1. L12 Fe3Pt, ε_biax = +2.4% in the (110) plane, all other strains zero: DFT (r2SCAN) density of electronic states g(E) within roughly 0.2 eV on either side of the Fermi level 0.866 states/eV per atom, average Fermi velocity 2.988 10⁵ m/s, spin polarization around the Fermi energy -78.46 %, maximum local spin moment 3.172 μB, strain energy per atom 13.74 meV atom⁻¹, mean biaxial stress (tension positive) 6.759 GPa [experiment: unstrained Fe3Pt (ordered fcc, Pm-3m): ordered moment 2.7 μB (for Fe)]
2. cristobalite-type GeO2 (space group P41212), ε_biax = -1.5% in the (100) plane: hybrid DFT (HSE06) calculated bandgap energy 5.5 eV [experiment: unstrained GeO2 (rutile, P42/mnm): band gap 4.68 eV]
3. Fr2CdH4 (space group I4/mmm): hybrid DFT (HSE06) (remark: doubtful: it includes the strain energy of another functional's geometry) formation energy from the elements -0.1 eV/atom
4. InBiS3 (space group C2/m): TASK harmonic mean of the directional hole effective masses 0.886 m0
5. LiCuS (space group P-6m2): DFT (PBEsol) Voigt–Reuss–Hill shear modulus 10.79 GPa, VRH Young's modulus 30.54 GPa, stiffness matrix element C11 147.4 GPa, stiffness matrix element C12 124.6 GPa, stiffness matrix element C13 7.13 GPa, stiffness matrix element C33 68.28 GPa
6. SrPtBi2 (space group Cmmm): DFT (r2SCAN) softest optical mode frequency at q = 0 (negative if unstable) 57.56 cm-1
7. PdPtNiSi3 (space group R3m): PET-OMat-S (machine-learned potential) softest optical mode frequency at q = 0 (negative if unstable) 77.69 cm-1
8. zinc-blende Si0.5Ge0.5, ε_biax = +1% in the (111) plane: mTASK calculated lowest direct band-gap energy E_dir 2.821 eV
9. Hf3S2Se3Te (space group P3m1), ε_biax = -0.8% in the (0001) plane: HSE06+D3(BJ) V/N 23 Å^3/atom
10. BaZrO3 (space group R-3): DFT (PBEsol) softest optical mode frequency at q = 0 (negative if unstable) 103.9 cm-1, average ε_∞ 4.284, n_avg (long-wavelength limit, mean over directions) 2.070, birefringence (n_e − n_o) -0.081 [experiment: BaZrO3 (Pm-3m): electronic permittivity 4]
11. MnGa (space group P213): PET-OMat-S (machine-learned potential) (remark: without LO-TO splitting) highest optical phonon frequency at Γ 263 cm-1
12. CuIn3Sb2Te2 (space group P-4m2): DFT (PBEsol) V/N 32 Å^3/atom